A Zn atom (with a share of the trapped electrons; neighbours O at 1.97, 2.00 and 2.05 Å; nearest metal In at 2.55 Å; 1.98 Å from the defect) at an O vacancy with one H 4.0 Å away (charge -1; as H on metal; the missing O was bonded to 4 Zn; the metals nearest to the vacant site are In at 1.9 Å, Zn at 2.0 Å, Zn at 2.0 Å, Zn at 2.0 Å and In at 3.2 Å) in amorphous indium-zinc oxide (1:5 In:Zn) was studied in LAK on r2SCAN geometries (remark: such values missed their lab check; a learned potential made the glass; it may ionize in a larger cell; metals trap two of the electrons, and in HSE06 such forms are almost never as stable as charge +1), where its zinc-67 quadrupolar coupling C_Q equals 20.3 MHz and its EFG asymmetry parameter η equals 0.41. Within HSE06 on r2SCAN geometries, a Zn atom (bonded to 3 O and 1 H; to 4 O without the defect; 1.93 Å from the defect) at an O vacancy holding one H (charge +1; as H on metal; the missing O was bonded to 1 Ga and 3 Zn; nearest metals Ga at 1.8 Å, Zn at 2.0 Å, Zn at 2.5 Å, Zn at 2.7 Å and Ga at 3.2 Å) in amorphous gallium-zinc oxide (1:5 Ga:Zn) (remark: such values missed their lab check; a learned potential made the glass) is found to have a zinc-67 quadrupolar coupling C_Q of -40.1 MHz. A Zn atom (bonded to 4 O; 3.41 Å from the defect) at interstitial H (charge -1; as H on metal; nearest metals Zn at 1.7 Å, In at 2.0 Å, Zn at 2.7 Å, In at 2.8 Å and Zn at 2.9 Å) in amorphous In-Zn oxide (In:Zn = 1:2) was studied in LAK on r2SCAN geometries (remark: such values missed their lab check; a learned potential made the glass; usually not the lowest form at this charge; includes a lasting rearrangement of the glass), where its zinc-67 quadrupolar coupling C_Q equals -23.6 MHz. A Zn atom (bonded to 5 O and 1 H; to 4 O without the defect; 1.80 Å from the defect) at interstitial H (charge -1; as H on metal; nearest metals Zn at 1.6 Å, Zn at 1.8 Å, Ga at 3.1 Å, Ga at 3.2 Å and Zn at 3.3 Å) in amorphous gallium-zinc oxide (1:1 Ga:Zn) was studied in LAK on r2SCAN geometries (remark: such values missed their lab check; a learned potential made the glass; usually not the lowest form at this charge), where its zinc-67 quadrupolar coupling C_Q equals -18.9 MHz. Within r2SCAN meta-GGA, a Zn atom (bonded to 4 O; to 5 O without the defect; 2.18 Å from the defect) at an O vacancy with two H 3.6 and 3.9 Å away (charge +2; as one H on metal and a hydroxyl; the missing O was bonded to 1 In and 3 Zn; the metals nearest to the vacant site are Zn at 1.7 Å, Zn at 2.2 Å, Zn at 2.2 Å, In at 2.5 Å and Zn at 3.0 Å) in amorphous In-Ga-Zn oxide (In:Ga:Zn = 2:1:3) (remark: such values missed their lab check; a learned potential made the glass) is found to have a zinc-67 quadrupolar coupling C_Q of -18.3 MHz and an EFG asymmetry parameter η of 0.64. Within HSE06 on r2SCAN geometries, a Zn atom (bonded to 4 O; 2.57 Å from the defect) at interstitial H (charge -1; as a hydroxyl; nearest metals Zn at 2.5 Å, Zn at 2.6 Å, Ga at 2.7 Å, Zn at 2.7 Å and Ga at 2.7 Å) in amorphous gallium-zinc oxide (1:2 Ga:Zn) (remark: such values missed their lab check; a learned potential made the glass; metals trap two of the electrons, and in HSE06 such forms are almost never as stable as charge +1; includes a lasting rearrangement of the glass) is found to have a zinc-67 quadrupolar coupling C_Q of -10.5 MHz. Within HSE06 on r2SCAN geometries, a Zn atom (bonded to 4 O; 2.74 Å from the defect) at interstitial H (charge +1; as a hydroxyl; nearest metals Zn at 2.2 Å, Zn at 2.3 Å, Zn at 2.5 Å, Zn at 2.7 Å and Zn at 2.7 Å) in amorphous In-Zn oxide (In:Zn = 1:3) (remark: such values missed their lab check; a learned potential made the glass) is found to have a zinc-67 quadrupolar coupling C_Q of 22.6 MHz. A Zn atom (bonded to 4 O; 3.49 Å from the defect) at interstitial H (charge -1; as H on metal; nearest metals Zn at 1.7 Å, Zn at 1.7 Å, Ga at 2.5 Å, Ga at 3.1 Å and Ga at 3.3 Å) in amorphous Ga-Zn oxide (Ga:Zn = 2:1) was studied in HSE06 on r2SCAN geometries (remark: such values missed their lab check; a learned potential made the glass; usually not the lowest form at this charge; includes a lasting rearrangement of the glass; the sign means little, as η is near 1), where its zinc-67 quadrupolar coupling C_Q equals -14.4 MHz. A Zn atom (bonded to 3 O; 3.01 Å from the defect) at an O vacancy holding one H (charge -1; as H on metal; the missing O was bonded to 1 In, 1 Ga and 2 Zn; nearest metals In at 1.7 Å, Zn at 2.1 Å, Zn at 2.2 Å, Ga at 2.6 Å and Ga at 3.5 Å) in amorphous InGaZnO_x (In/Ga/Zn molar ratio 1/1/2) was studied in HSE06 on r2SCAN geometries (remark: such values missed their lab check; a learned potential made the glass; metals trap two of the electrons, and in HSE06 such forms are almost never as stable as charge +1), where its zinc-67 quadrupolar coupling C_Q equals 54.4 MHz.